Formula & Case & Method & Remark & Result \\
\hline
W(110) with a (2×1) array of threefold-coordinated O adatoms at a coverage of 0.5 ML & reaction [C6H6N]* + HfCl4 → Cl* + [C6H6N]HfCl3* at a full inhibitor layer of aniline (bound by aniline → C6H6N* + ½ H2; 3.5 per nm²), less one molecule per cell,, 1.70 nm² cell, gas at 10 Pa & transition-state theory on r²SCAN+rVV10 & not checked against measurements; from a constrained structure, not a true saddle; with estimated vibrations & Arrhenius parameter Ea for the rate constant from the adsorbed state at 250 °C 0.25 eV; log10(ν / s⁻¹) of the reaction out of the adsorbed state at 250 °C 13.1; decadic logarithm of the rate coefficient in s⁻¹ for reaction out of the adsorbed state at 250 °C 10.7; log10 of the forward turnover frequency in s⁻¹ at 250 °C, neglecting the reverse reaction 4.1 \\
amorphous HfO2 with 6.7 OH per nm² & reaction O-H* + Y(MeCp)3 → O-Y(MeCp)2* + MeCpH (Y(MeCp)3 = tris(methylcyclopentadienyl)yttrium) at a full inhibitor layer of butanethiol (bound by BuSH + OH* → C4H9S* + H2O; 3.3 per nm²), less one molecule per cell,, 1.19 nm² cell, gas at 10 Pa & transition-state theory on optB88-vdW//r²SCAN+rVV10 & not checked against measurements; an unconfirmed saddle; one patch of a glass that a learned potential made; with estimated vibrations & Arrhenius parameter Ea for the rate constant from the adsorbed state at 250 °C 0.70 eV; decadic logarithm of the rate coefficient in s⁻¹ for reaction out of the adsorbed state at 250 °C 6.3; log10 of the back-reaction rate constant in s⁻¹ at 250 °C 7.3; base-10 logarithm of the reactive sticking coefficient, 250 °C 0.0 \\
pristine Cu(111) & reaction Ru(EtCp)2 → C14H17Ru* + H* (by C-H scission; Ru(EtCp)2 = bis(ethylcyclopentadienyl)ruthenium) at a full inhibitor layer of (dimethylamino)dimethyl(octyl)silane (bound by SiMe2(nOct)(NMe2) → SiC12H28N* + ½ H2; 1.3 per nm²), less one molecule per cell,, 1.48 nm² cell, gas at 10 Pa & transition-state theory on optB88-vdW//r²SCAN+rVV10 & not checked against measurements; with estimated vibrations & Arrhenius parameter Ea for the rate constant from the adsorbed state at 250 °C 1.53 eV; decadic logarithm of the rate coefficient in s⁻¹ for reaction out of the adsorbed state at 250 °C -0.8; log10 of the back-reaction rate constant in s⁻¹ at 250 °C 2.9; base-10 logarithm of the reactive sticking coefficient, 250 °C -5.0 \\
non-crystalline SiO2 with 4.1 surface OH groups per square nanometer & reaction C4H11O2Si* + H2O → C4H12O3Si + H* at a full inhibitor layer of butyltrihydroxysilane (bound by Si(nBu)(OH)3 + H* → SiC4H11O2* + H2O; 2.8 per nm²), 1.45 nm² cell, gas at 10 Pa & transition-state theory on ωB97M-V//r²SCAN+rVV10 & r2SCAN+rVV10 missed its lab check on layers' densities and losses; one patch of a glass that a learned potential made; the slab has a lower form & Arrhenius parameter Ea for the rate constant from the adsorbed state at 250 °C 1.73 eV; decadic logarithm of the rate coefficient in s⁻¹ for reaction out of the adsorbed state at 250 °C -5.3; log10 of the back-reaction rate constant in s⁻¹ at 250 °C 0.9; Ea,des of the gaseous product at 250 °C (Arrhenius) 1.19 eV; 250 °C desorption rate constant of the gaseous product, as log10(k/s⁻¹) 8.4; base-10 logarithm of the reactive sticking coefficient, 250 °C -14.7 \\
bare TiN(100) & reaction Ru(EtCp)2 → C14H17Ru* + H* (by C-H scission, on the surface's metal atoms; Ru(EtCp)2 = bis(ethylcyclopentadienyl)ruthenium) at a full inhibitor layer of 1-octanethiol (bound by OctSH → C8H17S* + ½ H2; 5.6 per nm²), 1.78 nm² cell, gas at 10 Pa & transition-state theory on rev-vdW-DF2//r²SCAN+rVV10 & not checked against measurements; from a constrained structure, not a true saddle; its electronic state is in doubt; with estimated vibrations & Arrhenius parameter Ea for the rate constant from the adsorbed state at 250 °C 7.12 eV; decadic logarithm of the rate coefficient in s⁻¹ for reaction out of the adsorbed state at 250 °C -55.1 \\
NH2/NH-terminated amorphous Si3N4 (4.3 NH2/nm², 4.3 NH/nm²) & reaction [C2H3O2]* + MoCp2H2 → H* + [C2H3O2]MoH(C5H5)2 (MoCp2H2 = bis(cyclopentadienyl)dihydridomolybdenum) at a full inhibitor layer of acetic acid (bound by AcOH + NH2* → C2H3O2* + NH3; 4.3 per nm²), less one molecule per cell,, 1.16 nm² cell, gas at 10 Pa & transition-state theory on ωB97M-V//r²SCAN+rVV10 & not checked against measurements; a higher saddle may lie on the way; an unconfirmed saddle; its edge-sharing tetrahedra may be unusually reactive; one patch of a glass that a learned potential made; the slab has a lower form; with estimated vibrations & Arrhenius parameter Ea for the rate constant from the adsorbed state at 250 °C 3.13 eV; decadic logarithm of the rate coefficient in s⁻¹ for reaction out of the adsorbed state at 250 °C -18.6; log10 of the back-reaction rate constant in s⁻¹ at 250 °C -4.6; base-10 logarithm of the reactive sticking coefficient, 250 °C -27.0 \\
Si(100)-(2×1), with one H on each dimer atom, carrying the product of Si-H* + Ru(EtCp)(dmpd) → Si-Ru(EtCp)* + Hdmpd & reaction Ru(EtCp)* + H2 → RuH* + EtCpH, 1.18 nm² cell, gas at 10 Pa & transition-state theory on optB88-vdW//r²SCAN+rVV10 & not checked against measurements; the reference surface relaxed to a lower form; the saddle may be that of another motion & Arrhenius parameter Ea for the rate constant from the adsorbed state at 250 °C 0.46 eV; decadic logarithm of the rate coefficient in s⁻¹ for reaction out of the adsorbed state at 250 °C 6.7; log10 of the forward turnover frequency in s⁻¹ at 250 °C, neglecting the reverse reaction 2.1 \\
pristine Co(0001) & reaction Hf(OiPr)4 → C12H27HfO4* + H* (by C-H scission; Hf(OiPr)4 = tetraisopropoxohafnium), 1.47 nm² cell, gas at 10 Pa & transition-state theory on r²SCAN+rVV10 & this method missed its lab check on sticking probabilities; with estimated vibrations & Arrhenius parameter Ea for the rate constant from the adsorbed state at 250 °C 0.82 eV; log10(ν / s⁻¹) of the reaction out of the adsorbed state at 250 °C 13.3; decadic logarithm of the rate coefficient in s⁻¹ for reaction out of the adsorbed state at 250 °C 5.4; log10 of the back-reaction rate constant in s⁻¹ at 250 °C 7.9; base-10 logarithm of the reactive sticking coefficient, 250 °C 0.0 \\